Within MACE-MPA-0 (machine-learned potential), CdZn3Te4 (space group P-4m2) is found to have a modulus of rigidity (Hill average) of 17.53 GPa, a Young's modulus E in the Hill approximation of 46.28 GPa, a c11 of 71.49 GPa, a c12 of 19.63 GPa, a c13 of 36.02 GPa and a c33 of 58.75 GPa.
Rh3Ag2 (space group R-3m) was studied in SevenNet-l3i5 (machine-learned potential), where its modulus of rigidity (Hill average) equals 41.01 GPa, its Young's modulus E in the Hill approximation equals 113.5 GPa, its c11 equals 239.9 GPa, its c12 equals 136.3 GPa, its c13 equals 111.7 GPa and its c33 equals 261.0 GPa.
Within SevenNet-l3i5 (machine-learned potential), TaNbZn6 (space group P4/mmm) is found to have a modulus of rigidity (Hill average) of 42.56 GPa, a Young's modulus E in the Hill approximation of 115.5 GPa, a c11 of 168.7 GPa, a c12 of 116.4 GPa, a c13 of 116.5 GPa and a c33 of 169.5 GPa.
Mg6Zn4Se2TeS7 (space group Pm) was studied in PET-OMat-S (machine-learned potential), where its modulus of rigidity (Hill average) equals 20.24 GPa, its Young's modulus E in the Hill approximation equals 53.81 GPa, its ν (Hill average) equals 0.329, its polycrystalline longitudinal sound velocity equals 4.962 km s⁻¹, its polycrystalline transverse sound velocity equals 2.505 km s⁻¹ and its Debye temperature from elastic constants equals 291.5 K.
Within PET-OMat-S (machine-learned potential), CaMgAu2Si2 (space group P-3m1) is found to have a modulus of rigidity (Hill average) of 30.76 GPa, a Young's modulus E in the Hill approximation of 80.73 GPa, a c11 of 164.1 GPa, a c12 of 69.45 GPa, a c13 of 49.77 GPa and a c33 of 64.92 GPa.
Within SevenNet-0 (machine-learned potential), CrIr2 (space group Cmcm) is found to have a modulus of rigidity (Hill average) of 55.85 GPa, a Young's modulus E in the Hill approximation of 157.6 GPa, a ν (Hill average) of 0.411, a polycrystalline longitudinal sound velocity of 4.581 km s⁻¹, a polycrystalline transverse sound velocity of 1.779 km s⁻¹ and a Debye temperature from elastic constants of 251.0 K.
Au3PSe4 (space group Pmn21) was studied in PBEsol, where its modulus of rigidity (Hill average) equals 10.44 GPa, its Young's modulus E in the Hill approximation equals 29.25 GPa and its ν (Hill average) equals 0.401.
Within PET-OMat-S (machine-learned potential), Sc2MnFeIr2Al2 (space group P-4m2) is found to have a modulus of rigidity (Hill average) of 59.67 GPa, a Young's modulus E in the Hill approximation of 156.5 GPa, a c11 of 232.9 GPa, a c12 of 70.09 GPa, a c13 of 117.5 GPa and a c33 of 172.5 GPa.
Within PET-OMAD-S (machine-learned potential), ScHfP2 (space group P4/mmm) is found to have a modulus of rigidity (Hill average) of 71.62 GPa, a Young's modulus E in the Hill approximation of 181.2 GPa, a c11 of 216.2 GPa, a c12 of 134.4 GPa, a c13 of 32.44 GPa and a c33 of 327.5 GPa.
Within PBEsol, B4NP2As (space group Pmm2) is found to have a modulus of rigidity (Hill average) of 145.7 GPa, a Young's modulus E in the Hill approximation of 345.9 GPa, a ν (Hill average) of 0.187, a calculated Vickers hardness (empirical relation) of 21.99 GPa and a polycrystalline longitudinal sound velocity of 9.938 km s⁻¹.
Within PET-OMat-S (machine-learned potential), TiNi6Pb (space group P4/mmm) (on the lattice of TiNi6Ge) is found to have a modulus of rigidity (Hill average) of 97.44 GPa, a Young's modulus E in the Hill approximation of 259.5 GPa, a c11 of 353.8 GPa, a c12 of 214.2 GPa, a c13 of 210.1 GPa and a c33 of 338.8 GPa.
Within PET-OMat-S (machine-learned potential), PdCo2PtSn2 (space group P3m1) is found to have a modulus of rigidity (Hill average) of 22.51 GPa, a Young's modulus E in the Hill approximation of 64.04 GPa, a c11 of 207.0 GPa, a c12 of 139.0 GPa, a c13 of 87.53 GPa and a c33 of 202.0 GPa.
Hg3BeS2Se2 (space group Cmm2) was studied in PET-MAD-S 1.6 (machine-learned potential), where its modulus of rigidity (Hill average) equals 21.61 GPa, its Young's modulus E in the Hill approximation equals 57.62 GPa, its ν (Hill average) equals 0.333, its polycrystalline longitudinal sound velocity equals 3.479 km s⁻¹, its polycrystalline transverse sound velocity equals 1.740 km s⁻¹ and its Debye temperature from elastic constants equals 200.9 K.
Sc4P3Bi (space group Pm-3m) was studied in r2SCAN, where its modulus of rigidity (Hill average) equals 57.15 GPa, its Young's modulus E in the Hill approximation equals 141.3 GPa, its c11 equals 199.9 GPa, its c12 equals 33.97 GPa, its c44 equals 44.35 GPa and its ν (Hill average) equals 0.236.
MgTl2CdF6 (space group P4/mmm) was studied in GAM, where its modulus of rigidity (Hill average) equals 24.80 GPa, its Young's modulus E in the Hill approximation equals 65.29 GPa, its c11 equals 100.3 GPa, its c12 equals 41.36 GPa and its c13 equals 39.64 GPa.
TaW3Ir2 (space group Cmmm) (same cell size and shape as TaW3Cu2) was studied in MACE-MPA-0 (machine-learned potential), where its modulus of rigidity (Hill average) equals 107.0 GPa, its Young's modulus E in the Hill approximation equals 297.8 GPa, its ν (Hill average) equals 0.392, its polycrystalline longitudinal sound velocity equals 5.420 km s⁻¹, its polycrystalline transverse sound velocity equals 2.288 km s⁻¹ and its Debye temperature from elastic constants equals 311.5 K.
NiPtAg12 (space group P-1) was studied in EAM (force field), where its modulus of rigidity (Hill average) equals 35.42 GPa, its Young's modulus E in the Hill approximation equals 95.85 GPa, its ν (Hill average) equals 0.353, its polycrystalline longitudinal sound velocity equals 3.732 km s⁻¹, its polycrystalline transverse sound velocity equals 1.778 km s⁻¹ and its Debye temperature from elastic constants equals 234.4 K.
Within PET-OMAD-S+D3(BJ) (machine-learned potential), Cd3Zn2Se4Te (space group R3m) is found to have a modulus of rigidity (Hill average) of 16.75 GPa, a Young's modulus E in the Hill approximation of 45.68 GPa, a c11 of 78.30 GPa, a c12 of 41.42 GPa, a c13 of 41.24 GPa and a c33 of 101.1 GPa.
Within PET-MAD-S 1.6 (machine-learned potential), Ba5CuZn4 (space group P4/mmm) is found to have a modulus of rigidity (Hill average) of 14.64 GPa, a Young's modulus E in the Hill approximation of 36.52 GPa, a c11 of 41.25 GPa, a c12 of 15.51 GPa, a c13 of 15.32 GPa and a c33 of 42.31 GPa.
Within MACE-MPA-0 (machine-learned potential), SrEu4Mg (space group P4/mmm) (same cell size and shape as SrCa4Mg) is found to have a modulus of rigidity (Hill average) of 11.93 GPa, a Young's modulus E in the Hill approximation of 29.15 GPa, a c11 of 34.00 GPa, a c12 of 6.32 GPa, a c13 of 13.97 GPa and a c33 of 21.35 GPa.
Y4PdAl3 (space group Pmm2) was studied in PET-OMat-S (machine-learned potential), where its modulus of rigidity (Hill average) equals 28.55 GPa, its Young's modulus E in the Hill approximation equals 74.42 GPa, its ν (Hill average) equals 0.303, its polycrystalline longitudinal sound velocity equals 4.664 km s⁻¹, its polycrystalline transverse sound velocity equals 2.477 km s⁻¹ and its Debye temperature from elastic constants equals 284.8 K.
Within MACE-MPA-0 (machine-learned potential), TiWNbC3 (space group P3m1) is found to have a modulus of rigidity (Hill average) of 169.2 GPa, a Young's modulus E in the Hill approximation of 432.3 GPa, a c11 of 541.3 GPa, a c12 of 193.9 GPa, a c13 of 239.0 GPa and a c33 of 489.0 GPa.
RaSr2RhO5 (space group Immm) was studied in PET-MAD-S 1.6 (machine-learned potential), where its modulus of rigidity (Hill average) equals 55.70 GPa, its Young's modulus E in the Hill approximation equals 139.0 GPa, its ν (Hill average) equals 0.248, its polycrystalline longitudinal sound velocity equals 4.869 km s⁻¹, its polycrystalline transverse sound velocity equals 2.819 km s⁻¹ and its Debye temperature from elastic constants equals 374.6 K.
Within PET-OMat-S (machine-learned potential), BaMn3O4 (space group Cmmm) is found to have a modulus of rigidity (Hill average) of 28.65 GPa, a Young's modulus E in the Hill approximation of 74.95 GPa, a ν (Hill average) of 0.308, a polycrystalline longitudinal sound velocity of 4.841 km s⁻¹, a polycrystalline transverse sound velocity of 2.550 km s⁻¹ and a Debye temperature from elastic constants of 328.6 K.
Within PET-OMat-S (machine-learned potential), MnAl2 (space group P4/mmm) (same cell size and shape as MnGa2) is found to have a modulus of rigidity (Hill average) of 65.49 GPa, a Young's modulus E in the Hill approximation of 160.0 GPa, a c11 of 219.6 GPa, a c12 of 4.18 GPa, a c13 of 39.82 GPa and a c33 of 266.5 GPa.
In3Al3As2Sb4 (space group P3m1) (same cell size and shape as Ga3Al3As2Sb4) was studied in PET-OMAD-S (machine-learned potential), where its modulus of rigidity (Hill average) equals 22.36 GPa, its Young's modulus E in the Hill approximation equals 61.17 GPa, its c11 equals 107.3 GPa, its c12 equals 65.99 GPa, its c13 equals 54.01 GPa and its c33 equals 132.5 GPa.
Within PET-OMat-S (machine-learned potential), spinel MgV2O4 (space group Fd-3m) (remark: not the ground state) is found to have a modulus of rigidity (Hill average) of 54.20 GPa, a Young's modulus E in the Hill approximation of 146.2 GPa, a c11 of 205.2 GPa, a c12 of 138.8 GPa, a c44 of 75.31 GPa and a ν (Hill average) of 0.349.
NaLiRu2Se6 (space group C2) was studied in MACE-MPA-0 (machine-learned potential), where its modulus of rigidity (Hill average) equals 13.10 GPa, its Young's modulus E in the Hill approximation equals 34.80 GPa, its ν (Hill average) equals 0.328, its polycrystalline longitudinal sound velocity equals 3.063 km s⁻¹, its polycrystalline transverse sound velocity equals 1.549 km s⁻¹ and its Debye temperature from elastic constants equals 186.0 K.
Ca4SSe3 (space group Cmmm) was studied in r2SCAN, where its modulus of rigidity (Hill average) equals 37.64 GPa, its Young's modulus E in the Hill approximation equals 91.69 GPa, its ν (Hill average) equals 0.218, its polycrystalline longitudinal sound velocity equals 5.463 km s⁻¹ and its polycrystalline transverse sound velocity equals 3.280 km s⁻¹.
Within MACE-MPA-0 (machine-learned potential), PbZnS2 (space group P4/mmm) is found to have a modulus of rigidity (Hill average) of 26.33 GPa, a Young's modulus E in the Hill approximation of 68.97 GPa, a c11 of 95.49 GPa, a c12 of 48.75 GPa, a c13 of 38.27 GPa and a c33 of 103.0 GPa.
Ni4Cu5 (space group I4/mmm) was studied in MACE-MPA-0 (machine-learned potential), where its modulus of rigidity (Hill average) equals 63.40 GPa, its Young's modulus E in the Hill approximation equals 166.9 GPa, its c11 equals 257.1 GPa, its c12 equals 62.60 GPa, its c13 equals 132.4 GPa and its c33 equals 192.0 GPa.
Within PET-MAD-S 1.6 (machine-learned potential), In5GaP4Sb2 (space group Pmm2) is found to have a modulus of rigidity (Hill average) of 28.02 GPa, a Young's modulus E in the Hill approximation of 72.40 GPa, a ν (Hill average) of 0.292, a calculated Vickers hardness (empirical relation) of 4.231 GPa, a polycrystalline longitudinal sound velocity of 4.330 km s⁻¹ and a polycrystalline transverse sound velocity of 2.347 km s⁻¹.